| Formula | Space group | Case | Functional | Remark | Result |
|---|---|---|---|---|---|
| thermal Ru ALD on Ru(0001) using sequential pulses of (ethylbenzene)(1,3-butadiene)Ru(0), O3 and H2 | - | doses: 10 Pa for 2 s then 100 Pa for 10 s then 100 Pa for 10 s, with 5 s purges, PhEt: ethylbenzene | a mean-field microkinetic model on rev-vdW-DF2 (worse than guessing on published processes) | this model missed its lab check; the precursor already loosens a ligand as it lands; the model has no sink for the precursor's carbon, so any that stays limits growth; rests on which adsorbates are assumed to crowd each other; the precursor may go on decomposing, so the real window may end far lower; the film may be impure | lowest temperature of the ALD window (scanned from 50 to 400 °C) 150 °C |
| adsorbed cyclo[CCH2CH2CHCHCH2CH2CH] on the Si-terminated IrSi(011) surface (axes b < a < c) | - | - | r²SCAN+rVV10//rev-vdW-DF2 | the same calculation in rev-vdW-DF2 missed its lab check | formation energy (against CH4(g) and H2(g)) 7.70 eV |
| Al(C2H5)3F on the Al-terminated (110) surface of Al3Ti | - | - | RPBE//rev-vdW-DF2 | the same calculation in rev-vdW-DF2 missed its lab check | formation energy (against Al(s), CH4(g), HF(g) and H2(g)) 3.32 eV |
| cubic BAs | F-43m | interstitial N, in the lowest form on its migration path | GGA-PBEsol | a rival form or path lies close; not checked against measurements | lowest principal value of the elastic dipole (positive if it expands the crystal) (charge -1, Fermi level at the valence band top) 0.2 eV; middle principal value of the elastic dipole (positive if it expands the crystal) (charge -1, Fermi level at the valence band top) 3.0 eV; highest principal value of the elastic dipole (positive if it expands the crystal) (charge -1, Fermi level at the valence band top) 26.3 eV |
| bare W(110) slab | - | reaction Mo(MeCp)(CO)2(NO) → O* + C8H7MoNO2* (Mo(MeCp)(CO)2(NO) = dicarbonyl(methylcyclopentadienyl)(nitrosyl)molybdenum) at a full inhibitor layer of acetic acid (bound by AcOH → C2H3O2* + ½ H2; 7.4 per nm²), less one molecule per cell,, surface cell area 1.48 nm² | optB88-vdW//r²SCAN+rVV10 | not checked against measurements; a product has no bond to the surface, and might desorb; its electronic state is in doubt | reaction energy (from the separated reactants to the adsorbed products) -1.46 eV |
| gas-phase reaction HMe-amd → CH3NHC(CH3)N + CH3 | - | HMe-amd: N,N'-dimethylacetamidine | optB88-vdW//PBE0-D3(BJ) | - | reaction enthalpy at 298 K 314.6 kJ/mol |
| diamond-cubic Ge | Fd-3m | interstitial Zn, net spin 1 μB at charge +1 and 0 μB at charge 0 | DD-r²SCAN | such values missed their lab check | vertical emission energy if radiative (electron capture at charge +1) 0.33 eV; vertical photoionization energy (electron release from charge 0) 0.35 eV; vertical emission energy if radiative (hole capture at charge 0) 0.35 eV; vertical photoionization energy (hole release from charge +1) 0.37 eV |
| V_O defect in amorphous InGaZnO4 generated with a cooling rate of 270 K/ps | - | S6 (168-atom structural model) | HISS + transition-state theory with r²SCAN prefactors | a learned potential made the glass; not checked against measurements; the highest saddle's energy is only estimated | activation energy of the defect's diffusivity (charge +2, 100 to 400 °C) 1.31 eV; log10 of the diffusivity's Arrhenius prefactor in cm²/s (charge +2, 100 to 400 °C) -1.6 |
| the gas-phase dissociation SnH(OH)2 → SnH(OH) + OH | - | - | CCSD(T)//ωB97X-D3(BJ) | not checked against measurements | bond dissociation energy at 0 K 2.37 eV |
| isolated Cu⁰–Se⁰ atom pair | - | zero of energy at infinitely separated atoms, lowest electronic state obtained | scalar-relativistic LDA | not checked against measurements | interaction energy (2 Å apart) -3.540 eV |
| a shorted capacitor of wurtzite Al0.75Sc0.25N (0001) between B-ended TiB2(0001) electrodes | - | 8 cation planes thick, ordered alloy with zigzag chains of the rarer cation, AlB2-type TiB2 strained to fit the film, abrupt single-domain model | r²SCAN+rVV10 | not checked against measurements; the electrode is strained by up to 6.8% | out-of-plane electric field in the film (negative if it opposes the polarization) 7.5 MV/cm |
| silicon nitride wet-etch step in which H2O cleaves the Si-N bond of the model cluster Si(OH)3-N(SiH3)2 in aqueous solution | - | +3 explicit H2O, pure H2O, direct, no adduct, not the lowest path found | DLPNO-CCSD(T)/CBS//B3LYP-D4 plus ωB97M-V/SMD solvation | this method missed its lab check; ωB97M-V's Si-N barriers are far below those from measured etch rates | Gibbs energy barrier at 25 °C (largest rise from the reactants or any minimum reached first) 121.5 kJ/mol |
| an adatom of Pd on free-standing monolayer 1T-PtSe2 | - | - | r²SCAN+rVV10 | not checked against measurements | binding energy of the free neutral atom to the sheet (positive if bound) 2.70 eV |
| Cl/Si(100)-(2×1) with Cl-Si-Si-Cl dimers | - | etch step (*Si)2(*SiCl)Si• + ClF3(g) → (*Si)2(*SiCl)SiF + ClF2(g) (the dangling bond taking F from ClF3), cell area 1.18 nm² | HSE06-D3(BJ)//r²SCAN+rVV10 | not checked against measurements; other bonds change too | reaction energy (from the separated reactants to the adsorbed products, before desorption) -6.11 eV |
| gaseous LaCl3⁺ | - | doublet, cation of: lanthanum trichloride | ωB97X-D3(BJ) | - | Hirshfeld charge on the La atom 1.21 e; least positive Hirshfeld charge on one Cl atom -0.20 e; most positive Hirshfeld charge on one Cl atom -0.01 e; Hirshfeld spin population on the La atom 0.00; lowest Hirshfeld spin population on one Cl atom 0.00; highest Hirshfeld spin population on one Cl atom 0.50 |
| wurtzite gallium nitride | - | Si_N defect, charge 0, spin 1/2, about C1 symmetry, nucleus: Ga with 3 N at 1.95 Å and 1 Si at 2.22 Å, 2.22 Å from the atom with the most spin | r²SCAN on HSE06 geometries | - | quadrupole coupling eQVzz/h of ⁶⁹Ga -17.8 MHz; net spin on the atom (in its Voronoi cell) -0.001 electrons |
| sinoite (disilicon dinitride oxide) | - | Cu_Si defect, charge -1, spin 1, about C1 symmetry, nucleus: N with 2 Si at 1.69 Å and 1 Cu at 1.89 Å, 1.89 Å from the atom with the most spin | HSE | - | net p spin on the atom (in its PAW sphere) 0.218 electrons |
| scission of surface-bound CHCHCHCHC into surface-bound CHCHCHC and CH on Ir(111) | - | - | harmonic transition-state theory on rev-vdW-DF2 | this method missed its lab check on barriers | log10 of the forward rate constant in s⁻¹ (200 °C) 2.0; log10 of the forward rate constant in s⁻¹ (300 °C) 4.0; log10 of the forward rate constant in s⁻¹ (400 °C) 5.5; log10 of the backward rate constant in s⁻¹ (300 °C, per site at unit coverages) 2.7 |
| isolated Zr⁰–Pb⁰ atom pair | - | zero of energy at infinitely separated atoms, lowest electronic state obtained | scalar-relativistic r²SCAN | not checked against measurements; r2SCAN's free Zr atom has a configuration that isn't the lowest in CCSD(T); lacks spin-orbit coupling, which matters here | interaction energy (1.1 Å apart) 189.3 eV; interaction energy (1.2 Å apart) 126.4 eV; interaction energy (1.3 Å apart) 85.56 eV; interaction energy (1.4 Å apart) 58.26 eV; interaction energy (1.5 Å apart) 39.44 eV; interaction energy (1.6 Å apart) 26.34 eV |
| non-crystalline In–Ga–Zn oxide with [In]:[Ga]:[Zn] = 2:1:2 | - | O atom (bonded to 2 In and 1 Zn; 2.95 Å from the defect) at an O vacancy (charge 0; the missing O was bonded to 1 In, 1 Ga and 1 Zn; nearest metals Ga at 1.6 Å, Zn at 1.6 Å, In at 2.0 Å, In at 3.5 Å and Ga at 3.6 Å) | LAK on r²SCAN geometries | such values missed their lab check; a learned potential made the glass | quadrupole coupling C_Q of ¹⁷O 4.37 MHz |
| amorphous Ru72B28 with one added Al atom | - | initial guess: largest voids, structure relaxed, mean across sites | r²SCAN | this method missed its lab check; a learned potential made the glass; other atoms move most in some hops; single hops understate the barrier to diffusion | barrier of the easiest single hop 1.98 eV |
| NH2N* → NH2* + N* on Rh(211) | - | - | harmonic transition-state theory on r²SCAN+rVV10//rev-vdW-DF2 | the same calculation in rev-vdW-DF2 missed its lab check on barriers; the slab's lower magnetic state isn't used | log10 of the forward rate constant in s⁻¹ (200 °C) 8.3; log10 of the forward rate constant in s⁻¹ (300 °C) 9.0; log10 of the forward rate constant in s⁻¹ (400 °C) 9.4; log10 of the backward rate constant in s⁻¹ (300 °C, per site at unit coverages) -6.9 |
| a-InZnO (In:Zn = 1:1) | - | O atom (bonded to 1 In and 3 Zn; 3.61 Å from the defect) at interstitial H (charge -1; as a hydroxyl; nearest metals Zn at 2.5 Å, Zn at 2.6 Å, Zn at 2.7 Å, In at 2.8 Å and Zn at 3.0 Å) | HSE06 on r²SCAN geometries | such values missed their lab check; a learned potential made the glass; it may ionize in a larger cell; metals trap two of the electrons, and in HSE06 such forms are almost never as stable as charge +1; includes a lasting rearrangement of the glass; the sign means little, as η is near 1 | quadrupole coupling C_Q of ¹⁷O -2.20 MHz |
| defect complex of an oxygen vacancy and an added fluorine atom near the a-HfO2/a-In2O3 heterointerface | - | at a depth of 6.5 Å in amorphous In2O3 from interface 1 | HSE | one site in one model; shallow levels aren't counted | stable charge across the gap of amorphous In2O3 1 e |
| unmodified cobalt (0001) | - | ordered monolayer of the phosphonic acid C2H7O3P (R-PO(OH)2 → RPO3H* + ½ H2, R = ethyl), 3.17 molecules/nm², 1 per cell | BEEF-vdW on rev-vdW-DF2 geometries | not checked against measurements; uncertain by about 0.2 μB | change in the ferromagnetic slab's spin moment on coating 0.1 μB per molecule |
| N dopant at the O site of amorphous Ga-Zn-O with cation ratio Ga:Zn = 1:2 | - | threefold O site in the pristine host, with Ga at 1.82 Å and Zn at 1.92 and 1.99 Å | r²SCAN | a learned potential made the glass; not checked against measurements, and a related check on crystals missed; a single hole may be bound too weakly; one site in one model; the holes would rather be in the valence band | transition level below conduction band (+1/0) 1.75 eV; transition level above valence band (+1/0) -0.21 eV |
| the gas-phase dissociative electron attachment e⁻ + InMe(OSiH3) → In(OSiH3)⁻ + CH3 | - | - | r²SCAN-D4//ωB97X-D3(BJ) | not checked against measurements | thermochemical threshold energy at 0 K 0.05 eV |
| wurtzite Al0.67Sc0.33N with Ga on 33.3% of the cation sites | - | stress-free, one quasi-random Sc16Al16Ga16N48 cell, uniform polarization reversal through the layered hexagonal structure | HSE06 on r²SCAN+rVV10 geometries | not checked against measurements | switching barrier 153.6 meV per formula unit |
| OH-terminated α-cristobalite SiO2(101), 4.9 single SiOH/nm² | - | reaction Mg-O-H* + HfCl4 → Mg-O-HfCl3* + HCl (next cycle's ligand exchange; following O-H* + MgCp2 → O-Mg(C5H5)* + CpH and then O-Mg(C5H5)* + H2O → O-Mg(OH)* + CpH; the grafted Mg is bonded to two O and one OH of the surface), 1.63 nm² supercell | transition-state theory on ωB97M-V//r²SCAN+rVV10 | r2SCAN+rVV10 missed its lab check on barriers; other bonds change too; the products lie above the transition state; the reference surface relaxed to a lower form | log10 of the rate constant of crossing the barrier in s⁻¹ (from the adsorbed state, 100 °C) -12.9; log10 of the rate constant of crossing the barrier in s⁻¹ (from the adsorbed state, 200 °C) -7.3; log10 of the rate constant of crossing the barrier in s⁻¹ (from the adsorbed state, 300 °C) -3.7; log10 of the rate constant of crossing the barrier in s⁻¹ (from the adsorbed state, 400 °C) -1.1 |
| scandium at the Σ5 (310)[001] symmetric tilt grain boundary in fcc copper | - | Γ = 1/0.81 atoms/nm² | r²SCAN | this method missed its lab check | segregation energy from a substitutional site in bulk Cu (negative if bound) (most stable site) -1.44 eV |
| gas-phase reaction Ni(acnac)2 → Ni(acnac) + acnac | - | acnac: 4-methylamino-3-penten-2-onato | PBE0-D3(BJ) | a ground state's spin is unsure | Ni-N distance to the leaving ligand in the reactant 1.947 Å; Ni-O distance to the leaving ligand in the reactant 1.917 Å; total Wiberg-Mayer bond order to the leaving ligand 0.67; Bader charge on the leaving ligand in the reactant -0.62 e; electronic dissociation energy to unrelaxed fragments 448 kJ/mol |
| amorphous TiN with one added Ge atom | - | initial guess: largest voids, structure relaxed, mean across sites | PBEsol on r²SCAN geometries | the same calculation in r2SCAN missed its lab check; a learned potential made the glass; other atoms move most in some hops; the glass settled further at some sites; single hops understate the barrier to diffusion | barrier of the easiest single hop 1.14 eV; solution energy at the easiest hop's saddle (against bulk Ge) 1.97 eV |